DFT results

| Crystal | Case | Functional | Remark | 0 K thermochemical limit for the reaction [eV] |
|---|---|---|---|---|
| gas-phase ion-pair formation e⁻ + SnCl3(OiPr) → SnCl2(OiPr)⁺ + Cl⁻ + e⁻ | - | ωB97M-V//ωB97X-D3(BJ) | not checked against measurements | 8.11 |
| electron-attachment-induced dissociation of gaseous SeF into F⁻ and a neutral selenium atom | - | CCSD(T)//ωB97X-D3(BJ) | not checked against measurements | 0.02 |
| gas-phase ion-pair formation e⁻ + InMe3(py) → InMe3⁻ + pyridine⁺ + e⁻ | py: pyridine | PBE0-D3(BJ)//ωB97X-D3(BJ) | not checked against measurements | 9.41 |
| gas-phase dissociative electron attachment e⁻ + WOCl4(NHMe2) → WCl4(NHMe2) + O⁻ | - | ωB97M-V//ωB97X-D3(BJ) | not checked against measurements | 4.01 |
| gas-phase dissociative ionization e⁻ + Mo(NtBu)2Cl → Mo(NtBu)2 + Cl⁺ + 2 e⁻ | - | PBE0-D3(BJ)//ωB97X-D3(BJ) | not checked against measurements; a ground state's spin is unsure | 17.72 |
| e + GeO2 → O + GeO+ + 2e (dissociative ionization, gas phase) | - | ωB97M-V//ωB97X-D3(BJ) | not checked against measurements; unsure, as CCSD(T) disagrees | 13.49 |
| gas-phase EI fragmentation pathway NbCl3 + e⁻ → NbCl2 + Cl⁺ + 2e⁻ | - | ωB97M-V//ωB97X-D3(BJ) | not checked against measurements | 17.30 |
| gas-phase EI fragmentation pathway GeFBr2 + e⁻ → GeBr2 + F⁺ + 2e⁻ | - | B2GP-PLYP-D3(BJ)//ωB97X-D3(BJ) | not checked against measurements | 20.62 |
| gas-phase ion-pair formation e⁻ + InMe(Me-amd) → InMe⁺ + Me-amd⁻ + e⁻ | Me-amd: N,N'-dimethylacetamidinato | PBE0-D3(BJ)//ωB97X-D3(BJ) | not checked against measurements | 7.63 |
| the gas-phase dissociative electron attachment e⁻ + GaH(NH2)2 → Ga(NH2)2 + H⁻ | - | CCSD(T)//ωB97X-D3(BJ) | not checked against measurements | 2.87 |
| gas-phase dissociative ionization e⁻ + SiHMe(OEt) → SiHMe⁺ + OEt + 2 e⁻ | - | PBE0-D3(BJ)//ωB97X-D3(BJ) | not checked against measurements; a structure keeps a stray imaginary mode | 11.89 |
| the gas-phase dissociative electron attachment e⁻ + Co(acac) → Co + acac⁻ | acac: acetylacetonato | ωB97M-V//ωB97X-D3(BJ) | not checked against measurements | 1.18 |